{"compound": "BaSrRu2O6", "space_group": "Amm2", "method": "DFT (PBE)", "density of electronic states g(E) within roughly 0.2 eV on either side of the Fermi level [states/eV per atom]": 0.593, "spin polarization ratio near the Fermi energy [%]": -7.84, "largest atomic spin magnetic moment [μB]": 0.313}
{"compound": "3R-CaGe2", "method": "WC", "density of electronic states g(E) within roughly 0.2 eV on either side of the Fermi level [states/eV per atom]": 0.179, "average vF [10⁵ m/s]": 4.573}
{"compound": "TiTa2Nb2N5", "space_group": "R3m", "method": "DFT (PBE)", "density of electronic states g(E) within roughly 0.2 eV on either side of the Fermi level [states/eV per atom]": 0.461}
{"compound": "Ti2ZrMoC4", "space_group": "C2/m", "method": "TPSS", "density of electronic states g(E) within roughly 0.2 eV on either side of the Fermi level [states/eV per atom]": 0.339}
{"compound": "D023 HfAl3", "method": "TPSS", "density of electronic states g(E) within roughly 0.2 eV on either side of the Fermi level [states/eV per atom]": 0.293}
{"compound": "LaTiO2Te", "space_group": "P4/mmm", "method": "SCAN", "density of electronic states g(E) within roughly 0.2 eV on either side of the Fermi level [states/eV per atom]": 0.419}
{"compound": "ZrTaNb2N4", "space_group": "P3m1", "method": "LAK", "density of electronic states g(E) within roughly 0.2 eV on either side of the Fermi level [states/eV per atom]": 0.250}
{"compound": "RuCo3", "space_group": "R-3m", "system": "-3% biaxial strain in the (0001) plane, other dimensions held", "method": "DFT (PBEsol)", "density of electronic states g(E) within roughly 0.2 eV on either side of the Fermi level [states/eV per atom]": 1.295, "average vF [10⁵ m/s]": 3.235, "spin polarization ratio near the Fermi energy [%]": -28.28, "largest atomic spin magnetic moment [μB]": 1.537, "E_strain [meV per atom]": 45.97, "⟨σ∥⟩ (tension positive) [GPa]": -23.55}
{"compound": "CsCl-type LiHg", "method": "r2SCAN meta-GGA", "density of electronic states g(E) within roughly 0.2 eV on either side of the Fermi level [states/eV per atom]": 0.290, "average vF [10⁵ m/s]": 12.44, "modulus of rigidity (Hill average) [GPa]": 18.24, "Hill Young's modulus EH [GPa]": 46.80, "c11 [GPa]": 47.96, "c12 [GPa]": 29.92}
{"compound": "Nb2Ru3Co3", "space_group": "P-4m2", "system": "+1% uniaxial strain along [100]", "method": "RPBE", "density of electronic states g(E) within roughly 0.2 eV on either side of the Fermi level [states/eV per atom]": 1.072}
{"compound": "FeB-type TiSi", "system": "+1.6% biaxial strain in the (010) plane", "method": "DFT (PBEsol)", "density of electronic states g(E) within roughly 0.2 eV on either side of the Fermi level [states/eV per atom]": 0.340, "E_strain [meV per atom]": 6.375, "⟨σ∥⟩ (tension positive) [GPa]": 4.332}
{"compound": "HfNbCN", "space_group": "P4/mmm", "system": "on the lattice of TiNbCN", "method": "DFT (PBE)", "density of electronic states g(E) within roughly 0.2 eV on either side of the Fermi level [states/eV per atom]": 0.318, "average vF [10⁵ m/s]": 8.680}